LDA gives a two-dimensional (2D) nanosheet of SiSSe a calculated band-gap energy of 0.52 eV.